Simulation summary

Ti3SiC2 (P63/mmc), Li on Ti's site, the lowest of the inequivalent sites
functional: RPBE on r²SCAN geometries
remark: not checked against measurements
Li impurity formation energy, referenced to bulk Li and bulk Ti: 2.87 eV

Ta$_{4}$N$_{5}$ (#87), Rh dopant on a N site (Rh$_{\mathrm{N}}$), most stable of the symmetry-inequivalent sites
functional: r²SCAN
remark: not checked against measurements
Rh impurity formation energy, referenced to bulk Rh and N$_{2}$: 3.30 eV

RuAl (ruthenium monoaluminide) (#221), Ir dopant on a Ru site (Ir$_{\mathrm{Ru}}$)
functional: PBEsol on r²SCAN geometries
remark: not checked against measurements
Ir impurity formation energy, referenced to bulk Ir and bulk Ru: -0.85 eV

TiSi$_{2}$ (titanium disilicide) (#70), Y dopant on a Ti site (Y$_{\mathrm{Ti}}$)
functional: r²SCAN
remark: not checked against measurements
Y impurity formation energy, referenced to bulk Y and bulk Ti: 2.32 eV